Crystal  Symmetry  Case  Functional  Remark  E_form [eV]
tetragonal Cu3O2Se2Sr2  I4/mmm, tetragonal  V_Cu× center (4-fold site), relative to the pure elements, supercell of 36 atoms  HSE06  doubtful: it includes the strain energy of another functional's geometry  0.60
monoclinic silver tin selenide (Ag2Sn3Se8)  C2/m, monoclinic  V_Ag× center, relative to the pure elements, supercell of 26 atoms  PET-OMat-S (machine-learned potential)  -  0.93
tetragonal ScZr12Al3 intermetallic  P4/mmm, tetragonal  V_Zr× center (site 5 of 5), relative to the pure elements, supercell of 32 atoms  r²SCAN+rVV10  -  2.47
SnGeS2Se2  P3m1  neutral Se-on-S antisite (next to 3 Ge), 24-atom cell, from the pure elements  rVV10  -  0.17
orthorhombic ScRh4Ga3 intermetallic  Pmmm, orthorhombic  Sc_Rh× center (next to 6 Ga, 6 Rh and 2 Sc), relative to the pure elements, supercell of 32 atoms  r2SCAN  -  1.47
Co2NiCu5  Pmm2  neutral Ni vacancy, 32-atom cell, from the pure elements  r2SCAN  -  1.13
monoclinic lead zinc sulfide (Pb3Zn2S5)  Cm, monoclinic  V_S× center (site 1 of 5), relative to the pure elements, supercell of 30 atoms  PET-OMat-S (machine-learned potential)  -  2.77
rhombohedral C5Ge2Si5Sn2  R3m, rhombohedral  V_Ge× center (site 1 of 2), relative to the pure elements, supercell of 42 atoms  HSE06  doubtful: it includes the strain energy of another functional's geometry  -0.10
orthorhombic Hf3TiBi4 intermetallic  Pmmn, orthorhombic  Bi_Ti× center, relative to the pure elements, supercell of 32 atoms  rVV10  -  1.34
trigonal Zr6AuSn2 intermetallic  P31m, trigonal  Sn_Zr× center (4-fold site), relative to the pure elements, supercell of 27 atoms  rMS-RPBEl  doubtful: it includes the strain energy of another functional's geometry  0.07
monoclinic potassium calcium tin oxide (K2CaSnO4)  P2/m, monoclinic  V_K× center (site 2 of 2), relative to the pure elements, supercell of 32 atoms  PET-OMat-S+D3(BJ) (machine-learned potential)  -  3.39
tetragonal BaAg3In4 intermetallic  P4/mmm, tetragonal  V_In× center, relative to the pure elements, supercell of 32 atoms  r2SCAN  -  1.13